PBEsol ΔSCF on r²SCAN+rVV10 geometries gives a surface Co atom (bonded to H and 7 Si; 0.6 Å below the adsorbate-free surface's top heavy atom) beside reacted AlH3(NMe3) (split into C3H11AlN (on Co and Si) and H (on Co)) on Si-terminated bare CoSi2(111) surface (outermost trilayer Si-Co-Si) (adsorbate coverage of 0.91 per nm²) (remark: its lab check passed, but had no case like this; its calibration, in a metal, may not carry over; other products may be lower) a Co 2p3/2 core-level binding energy relative to E_F (calibrated against one experimental peak) of 778.53 eV. r²SCAN ΔSCF on r²SCAN+rVV10 geometries gives a surface Co atom (bonded to 9 Co, and to 2 C of the adsorbate; 0.1 Å above the adsorbate-free surface's top heavy atom) beside intact adsorbed aniline on clean Co(0001) (adsorbate coverage of 1.19 per nm²) (remark: its lab check passed, but had no case like this; its calibration, in a metal, may not carry over; about the mean of a spin-split line) a Co 2p3/2 core-level binding energy relative to E_F (calibrated against one experimental peak) of 778.34 eV.